[r2SCAN] amorphous In2O3 (a-In2O3), O atom (bonded to 4 In; 2.92 Å from the defect) at interstitial H (charge -1; as H on metal; nearest metals In at 1.8 Å, In at 2.0 Å, In at 3.1 Å, In at 3.2 Å and In at 3.2 Å) (remark: not checked against measurements; a learned potential made the glass; usually not the lowest form at this charge; without the cell's charged background, about 0.2 eV higher per unit of positive charge; with the core hole its sign may differ): initial-state contribution to the O 1s binding energy shift from the average over O atoms in the defect-free film = 0.26 eV, initial-state O 1s core-level shift (CLS) from the same atom's binding energy in the pristine structure = 0.03 eV
[r²SCAN on HSE06 geometries] ordered Hf0.5Zr0.5O2 in Pc, No. 7, W–Mg defect pair (W(Hf)–Mg(Hf)), polar orthorhombic phase, Hf and Zr in alternate (001) planes, charge -1, spin 1/2, about C1 symmetry, nucleus: O with 1 W at 2.06 Å, 2 Zr at 2.17 to 2.30 Å and 1 Hf at 2.29 Å, 2.06 Å from the atom with the most spin (remark: in a test radical the isotropic part was over 25% off the all-electron value): isotropic hyperfine parameter a for ¹⁷O = -3.75 MHz, anisotropic ¹⁷O hyperfine coupling constant b (A∥ = a + 2b) = -4.77 MHz
[RPBE-D3//r²SCAN+rVV10] CO2 adsorbed on Si(100)-(2×1), with one NH2 and one H on each dimer, and every NH2 on the same side of the row, coverage 0.85 per nm², intact (remark: not checked against measurements; at best metastable, as a reacted form is lower in r2SCAN+rVV10): adsorption energy (negative if bound) = -0.22 eV
[PBEsol] Ni in Fm-3m, in shear on (110) along [001], other stresses relaxed (remark: past the first instability in PBEsol): Ni–Ni distance for the most elongated Ni–Ni neighbor pair under 17.5% shear strain = 2.636 Å, Ni–Ni distance for the most elongated Ni–Ni neighbor pair under 21% shear strain = 2.681 Å, Ni–Ni distance for the most elongated Ni–Ni neighbor pair under 24.5% shear strain = 2.729 Å, Ni–Ni distance for the most elongated Ni–Ni neighbor pair under 28% shear strain = 2.781 Å, Ni–Ni distance for the most elongated Ni–Ni neighbor pair under 30% shear strain = 2.816 Å, Ni–Ni distance for the most elongated Ni–Ni neighbor pair under 31.5% shear strain = 2.843 Å
[r²SCAN+rVV10] a single Co adatom at a B step (with a triangular microfacet) of Ti(0001): energy at the lower step edge relative to the terrace = -0.707 eV
[r²SCAN+rVV10] W(110), with half a layer of O in threefold hollows (2×1), reaction H2S → SH* + H* (dissociative adsorption), 1.13 nm² cell: TS bond length of the H–S bond that is cleaved = 1.42 Å, minimum possible magnitude of the imaginary frequency at the saddle point = 131 cm⁻¹
[r²SCAN ΔSCF on r²SCAN+rVV10 geometries] OH-terminated β-Ga2O3(010) with 5.8 terminal and 5.8 bridging hydroxyls per nm², Zr atom (in Cl3Zr; bonded to 3 Cl, and to 3 O of the surface) of the adsorbed product of the step O-H* + ZrCl4 → O-ZrCl3* + HCl, θ = 0.73 nm⁻² (remark: its lab check passed, but had no case like this; its calibration, in a metal, may not carry over; the product may have lower forms; less sure for a transition metal in a compound): Zr 3d5/2 core ionization energy (relative to the vacuum level of the surface with no adsorbate, calibrated using one experimental peak) = 187.46 eV
[ωB97M-V/C-PCM//B3LYP-D4] Si–Si bond cleavage in the silicon cluster model SiH(SiH3)(OH)-SiH3 by HF2⁻ in the presence of NH4⁺ in aqueous solution, associative route in 1 M pre-associated etchant with 3 extra explicit solvent waters, an alternative to the lowest-lying route located (remark: this method missed its lab check): maximum Gibbs energy rise from the reactants or any minimum to a later transition state at 25 °C = 79.0 kJ mol⁻¹